Calculations on gaseous SnF3(NH2) (name: amidotrifluorotin) with binary-encounter-Bethe (BEB) theory on Hartree-Fock orbitals with an ωB97M-V threshold (remark: not checked against measurements) yield a maximum total electron ionization cross section σ_max of 7.74 Å² and a position of the maximum in the electron ionisation cross-section of 104 eV.